Computed values

compound  symmetry  method  result
Ti9In3O2  C2, #5  r²SCAN  mean Bader basin volume (Ti) 13.1 Å³; mean Bader basin volume (In) 27.0 Å³; mean Bader basin volume (O) 10.4 Å³
Ca6ThTe8  Fm-3m, #225  r2SCAN+rVV10  mean Bader basin volume (Ca) 14.8 Å³; mean Bader basin volume (Th) 23.7 Å³; mean Bader basin volume (Te) 49.6 Å³
Bi4InSe7  P-3m1, #164  r2SCAN+rVV10  mean Bader basin volume (Bi) 24.5 Å³; mean Bader basin volume (In) 20.0 Å³; mean Bader basin volume (Se) 31.7 Å³
RbNa2NiO2  I4/mmm, #139  r²SCAN  mean Bader basin volume (Rb) 25.9 Å³; mean Bader basin volume (Na) 8.8 Å³; mean Bader basin volume (Ni) 21.2 Å³; mean Bader basin volume (O) 18.1 Å³
Pd2Au7  P-31m, #162  r²SCAN  mean Bader basin volume (Pd) 15.5 Å³; mean Bader basin volume (Au) 17.3 Å³
AgRhS2  P63/mmc  r²SCAN  mean Bader basin volume (Ag) 24.7 Å³; mean Bader basin volume (Rh) 13.8 Å³; mean Bader basin volume (S) 19.4 Å³
La2CuZn2  C2/m, #12  r²SCAN  mean Bader basin volume (La) 25.7 Å³; mean Bader basin volume (Cu) 19.5 Å³; mean Bader basin volume (Zn) 22.5 Å³
NaCd2OsO6  P21/c, #14  r²SCAN  mean Bader basin volume (Na) 7.8 Å³; mean Bader basin volume (Cd) 14.8 Å³; mean Bader basin volume (Os) 9.2 Å³; mean Bader basin volume (O) 13.0 Å³